Task: estimate the LAK on r2SCAN geometries result for an O atom (bonded to 1 In and 2 Ga; 3.61 Å from the defect) at interstitial H (charge +1; as a hydroxyl; nearest metals Zn at 2.4 Å, Ga at 2.5 Å, Ga at 2.5 Å, In at 2.6 Å and In at 3.0 Å) in a-InGaZnO4 (low density, 5.53 g/cc) (remark: such values missed their lab check; a learned potential made the glass).
Answer: oxygen-17 quadrupolar coupling C_Q 5.53 MHz

Q: What does HSE06 on r2SCAN geometries give for an O atom (neighbours Zn at 2.00 Å (which has 4 O), Zn at 2.02 Å (4 O), In at 2.18 Å (5 O), In at 2.25 Å (6 O); 2.7 Å from the defect) at an O vacancy (charge 0; the missing O was bonded to 2 Ga and 1 Zn; nearest metals Ga at 1.4 Å, Ga at 1.7 Å, Zn at 2.0 Å, Zn at 3.0 Å and In at 3.2 Å) in a-In–Ga–Zn–O with cation ratio In:Ga:Zn = 2:1:2 (remark: such values missed their lab check; a learned potential made the glass)?
A: The oxygen-17 quadrupolar coupling C_Q is 2.74 MHz and the EFG asymmetry parameter η is 0.44.

Task: estimate the HSE06 on r2SCAN geometries result for an O atom (bonded to 1 In and 2 Ga; 3.37 Å from the defect) at an O vacancy (charge +2; the missing O was bonded to 1 In, 1 Ga and 2 Zn; nearest metals Zn at 1.9 Å, In at 2.4 Å, Zn at 2.8 Å, Ga at 2.8 Å and Ga at 3.6 Å) in a-In–Ga–Zn–O with cation ratio In:Ga:Zn = 2:1:1 (remark: such values missed their lab check; a learned potential made the glass; includes a lasting rearrangement of the glass).
Answer: oxygen-17 quadrupolar coupling C_Q 3.83 MHz

Q: What does r2SCAN with semicore states give for an O atom (bonded to 3 In and 1 Ga at 1.88 to 2.40 Å) in a-In–Ga–Zn–O with cation ratio In:Ga:Zn = 2:2:1 (defect-free, melt-quenched sample 3) (remark: such values missed their lab check; a learned potential made the glass)?
A: The oxygen-17 quadrupolar coupling C_Q is 2.66 MHz.

Task: estimate the LAK on r2SCAN geometries result for an O atom (bonded to 2 In and 1 Zn; to 1 In, 1 Ga and 1 Zn without the defect; 2.95 Å from the defect) at an O vacancy holding two H (charge +2; as one H on metal and a hydroxyl; the missing O was bonded to 4 In; nearest metals In at 2.0 Å, In at 2.2 Å, In at 2.3 Å, In at 2.5 Å and Ga at 3.5 Å) in amorphous In-Ga-Zn oxide (In:Ga:Zn = 3:1:2) (remark: such values missed their lab check; a learned potential made the glass; includes a lasting rearrangement of the glass).
Answer: oxygen-17 quadrupolar coupling C_Q 2.78 MHz

Task: estimate the HSE06 on r2SCAN geometries result for an O atom (bonded to 1 In and 2 Zn; 3.69 Å from the defect) at an O vacancy holding one H (charge -1; as H on metal; the missing O was bonded to 3 In; nearest metals In at 1.7 Å, In at 2.1 Å, In at 2.3 Å, Ga at 3.0 Å and Zn at 3.1 Å) in a-In–Ga–Zn–O with cation ratio In:Ga:Zn = 4:2:3 (remark: such values missed their lab check; a learned potential made the glass; it may ionize in a larger cell; metals trap two of the electrons, and in HSE06 such forms are almost never as stable as charge +1).
Answer: oxygen-17 quadrupolar coupling C_Q 4.95 MHz

Task: estimate the LAK on r2SCAN geometries result for an O atom (bonded to 3 Ga; 3.11 Å from the defect) at an O vacancy (charge +2; the missing O was bonded to 1 Ga and 2 Zn; nearest metals Zn at 1.9 Å, Ga at 2.4 Å, Zn at 2.5 Å, Ga at 2.8 Å and Zn at 3.6 Å) in a-In–Ga–Zn–O with cation ratio In:Ga:Zn = 1:3:6 (remark: such values missed their lab check; a learned potential made the glass).
Answer: oxygen-17 quadrupolar coupling C_Q 5.02 MHz

Task: estimate the LAK on r2SCAN geometries result for an O atom (bonded to 4 Zn at 1.92 to 2.03 Å) in amorphous In-Zn oxide (In:Zn = 1:5) (defect-free, quenched sample 2) (remark: such values missed their lab check; a learned potential made the glass).
Answer: oxygen-17 quadrupolar coupling C_Q -2.20 MHz